Simulation summary

DFT (LDA) run on AsIn2N (P-4m2), keeping the In2NP lattice (remark: doubtful) finished: density of states within about 0.2 eV of the Fermi energy = 0.135 states/eV per atom
GFN1-xTB (tight binding) run on PbSi9 (I-4m2) finished: density of states within about 0.2 eV of the Fermi energy = 0.181 states/eV per atom, Hill shear modulus = 31.64 GPa, Young's modulus (Voigt–Reuss–Hill average) = 82.87 GPa, c11 = 113.9 GPa, c12 = 41.21 GPa, c13 = 58.52 GPa
LAK run on mitrofanovite Pt3Te4 (R-3m) finished: density of states within about 0.2 eV of the Fermi energy = 0.301 states/eV per atom
DFT (r2SCAN) run on C7Sn (P3m1) finished: density of states within about 0.2 eV of the Fermi energy = 0.124 states/eV per atom